Cu2PbTe3 in Imm2 by r²SCAN+SOC (remark: doubtful: it includes the strain energy of another functional's geometry) => formation energy from the elements -0.1 eV/atom
Fe$_{2}$MgSr$_{3}$O$_{9}$ in P$\bar{3}$m1, -4.5% biaxial strain in (0001), no Poisson relaxation by vdW-DF-C09 => calculated lowest direct bandgap 0.610 eV
MoVN$_{2}$ in P$\bar{6}$m2 by PET-OMat-S (machine-learned potential) => stiffness matrix element C44 171.8 GPa, Hill-averaged Poisson ratio 0.263, isotropic aggregate V$_{P}$ 8.879 km/s, polycrystalline shear wave velocity 5.036 km/s, θ$_{D}$ from elastic constants 789.3 K
WTl$_{3}$O$_{3}$F$_{3}$ in R3 by hybrid DFT (HSE06) => calculated lowest direct bandgap 4.986 eV, direction-averaged hole mass m$_{h}$ (harmonic mean) 1.041 m₀